{"compound": "TiIr2", "space_group": "No. 65", "system": "(010) surface, 5.9-Å-thick slab", "method": "PET-OMAD-S (machine-learned potential)", "surface energy [J/m2]": 2.97}
{"compound": "PdAgSn4", "space_group": "No. 123", "system": "(101) surface, 7.6-Å-thick slab", "method": "rev-vdW-DF2", "work function [eV]": 4.26}
{"compound": "α-NiMoO4", "space_group": "C2/m", "system": "Pd substituting for Ni (site 2 of 2), 1 in 4", "method": "r²SCAN+rVV10", "substitution energy [eV]": 2.69}
{"compound": "Ge2OF4", "space_group": "No. 9", "system": "neutral F vacancy (VF) (site 1 of 4), supercell of 28 atoms", "method": "LDA", "remark": "doubtful: differences from other cells or methods may come from unequal k-meshes, smearings or other settings", "largest spin moment on one atom [μB]": 0.329}
{"compound": "ScHfCuGa", "space_group": "No. 216", "system": "(110) surface, 6.9-Å-thick slab", "method": "vdW-DF", "net moment [μB/atom]": 0.00}
{"compound": "CoPtF6", "space_group": "No. 148", "system": "Cr replacing Co (CrCo), 1/4 substitution", "method": "HSE06", "remark": "doubtful", "theoretical widest gap near the Fermi level [eV]": 1.528}
{"compound": "Ta", "space_group": "Im-3m", "method": "optB88-vdW", "density of states within about 0.4 eV of the Fermi level [states/eV per atom]": 1.352}
{"compound": "Ba3MoO6", "space_group": "No. 12", "method": "r²SCAN+D3(BJ)", "hole mass (harmonic mean over directions) [m_e]": 1.832}
{"compound": "SrAu2Ga2Sn", "system": "(11-20) film, about 9 Å thick, with Cu for the outermost Au", "method": "PBEsol", "work function [eV]": 3.75}
{"compound": "Zr7TaC4", "space_group": "No. 156", "method": "PBEsol", "density of states within about 0.4 eV of the Fermi level [states/eV per atom]": 0.819, "shear modulus (Hill average) [GPa]": 50.62, "Young's modulus (Hill average) [GPa]": 134.3, "highest zone-centre vibration of the computed cell [cm⁻¹]": 609.9, "energy of mixing from Zr2C and Ta2C in the P-3m1 structure [meV/atom]": 20.23, "Poisson's ratio (Hill average)": 0.327}
{"compound": "AgIn2AsSe2", "space_group": "I-4m2", "system": "(100) surface, 10.7 Å film", "method": "PET-OMAD-S (machine-learned potential)", "surface energy [J/m2]": 0.43}
{"compound": "BaAu2SnSe4", "space_group": "No. 23", "method": "PET-OMat-S (machine-learned potential)", "energy of formation [eV/atom]": -0.72}